{"formula": "monoclinic zirconium(IV) oxide", "case": "sulfur replacing oxygen (S_O), on the 4e site with 3 Zr + 1 O neighbours at a mean 2.21 Å", "xc": "HSE06", "distance from the S atom to its nearest neighbour, Zr (charge 0) [Å]": 2.40, "displacement of the S atom from the lattice site (charge 0) [Å]": 0.78, "distance from the S atom to its nearest neighbour, Zr (charge -2) [Å]": 2.40, "displacement of the S atom from the lattice site (charge -2) [Å]": 1.15}